DFT results

formula  space group  functional  result
1T-Gd2CCl2  -  HSE06  electronic permittivity 6.17; refractive index 2.48; birefringence 0.717; reflectance below the gap 0.181; electronic polarisability 17.0 Å³ per formula unit
SrCuScTe2Se  Cmcm, orthorhombic  r2SCAN and r2SCAN+rVV10  electronic permittivity 9.46; ionic permittivity 9.98; refractive index 3.08; birefringence 0.265; reflectance below the gap 0.259; electronic polarisability 27.0 Å³ per formula unit
SrGe4O9  P321  HSE06  electronic permittivity 3.09; refractive index 1.76; birefringence 0.001; reflectance below the gap 0.076; electronic polarisability 17.5 Å³ per formula unit
LuBiO3  Pnma  r2SCAN  electronic permittivity 5.32; ionic permittivity 26.8; refractive index 2.31; birefringence 0.065; reflectance below the gap 0.156; electronic polarisability 10.1 Å³ per formula unit